DFT results

Calculations on the BH2(CO) + H⁺ + 2e⁻ channel in the electron ionization of gas-phase BH3(CO) with PBE0-D3(BJ)//ωB97X-D3(BJ) (remark: not checked against measurements) yield a thermochemical threshold energy at 0 K of 16.80 eV.